Computed values

hexagonal Ti₂InB (space group No. 194)
functional: PBEsol
ΔEf: -0.41 eV/atom

tetragonal YScIn₂N₄ (space group No. 119)
functional: PET-OMat-S (machine-learned potential)
compression modulus: 160 GPa

cubic ZnTe (space group No. 216)
functional: HSE06@PBE
calculated Eg: 2.19 eV
observed: band gap 2.2 eV (sphalerite)

cubic Li (space group No. 229), -0.8% (001) biaxial strain
functional: PET-OMAD-S (machine-learned potential)
strain energy: 0.018 meV atom⁻¹
⟨σ∥⟩ (tension positive): -0.005 GPa

tetragonal TiWGe₂ (space group No. 99)
functional: r2SCAN
mean density of states in a window of roughly ±0.2 eV centred on EF: 0.479 states/eV per atom
Fermi velocity averaged over the Fermi surface: 5.233 10⁵ m/s
Voigt–Reuss–Hill shear modulus: 91.07 GPa
modulus of elasticity (Hill average): 231.5 GPa
C11: 259.5 GPa
C12: 102.7 GPa

cubic MgPd₃ (space group No. 221), same cell size and shape as LaPd₃
functional: r2SCAN
mean density of states in a window of roughly ±0.2 eV centred on EF: 0.963 states/eV per atom
Fermi velocity averaged over the Fermi surface: 2.993 10⁵ m/s
unscreened plasma energy averaged over polarisation directions: 5.177 eV
directionally averaged resistivity–mean free path product: 10.55 10⁻¹⁶ Ω m²

trigonal SrGaGeH (space group No. 156), +1% (0001) biaxial strain
functional: PBEsol
C33: 62.82 GPa
C44: 41.59 GPa
strain energy: 1.643 meV atom⁻¹
⟨σ∥⟩ (tension positive): 1.494 GPa
Poisson's ratio (Hill): 0.169
polycrystalline longitudinal elastic wave velocity vl: 4.508 km s⁻¹

trigonal InAlPAs (space group No. 156), +1.5% (0001) biaxial strain
functional: GW (G0W0@PBEsol)
calculated minimum direct band gap: 1.751 eV

cubic Zn₃CdS₄ (space group No. 215)
functional: PBEsol
Voigt–Reuss–Hill shear modulus: 27.87 GPa
modulus of elasticity (Hill average): 74.27 GPa
largest normal-mode wavenumber at the simulation cell's Brillouin-zone center: 319.2 cm⁻¹
excess enthalpy over a mechanical mixture of F4̄3m ZnS and F4̄3m CdS: 15.32 meV atom⁻¹
Poisson's ratio (Hill): 0.333
polycrystalline longitudinal elastic wave velocity vl: 5.016 km s⁻¹

rhombohedral ZnSiN₂ (space group No. 166), +0.8% (0001) biaxial strain
functional: PBEsol
ε⊥ (normal to the (0001) plane): -0.320 %

L12 HfAl₃
functional: PET-OMAD-S (machine-learned potential)
polycrystalline longitudinal elastic wave velocity vl: 5.093 km s⁻¹
transverse acoustic velocity vT in polycrystalline form: 2.680 km s⁻¹
θD^el: 349.1 K

NiCu2Pt (space group F-43m)
functional: MACE-MPA-0 (machine-learned potential)
remark: doubtful: the cell is unstable against strain in DFT
C11: 139.3 GPa
C12: 169.9 GPa
C44: 95.97 GPa

PbAg2S2 (space group P-3m1)
functional: PET-OMat-S (machine-learned potential)
ΔEf: -0.23 eV/atom

trigonal HfNbCN (space group No. 156)
functional: PBE
mean density of states in a window of roughly ±0.2 eV centred on EF: 0.171 states/eV per atom
Fermi velocity averaged over the Fermi surface: 4.796 10⁵ m/s

2H-SiC (space group No. 186), shear strain of +2.25% between the [0001] and [112̄0] directions
functional: PBEsol
calculated Eg: 2.07 eV
observed: unstrained SiC (2H, P63mc): band gap 3.2 eV

tetragonal WIr₂Al (space group No. 123)
functional: PBE
mean density of states in a window of roughly ±0.2 eV centred on EF: 0.257 states/eV per atom
Fermi velocity averaged over the Fermi surface: 7.494 10⁵ m/s